DFT results

compound; symmetry; method; volume [Å³ per atom]
rhombohedral BeGaBO4; R-3; r²SCAN; 9
half-Heusler YNiBi; F-43m; r²SCAN; 22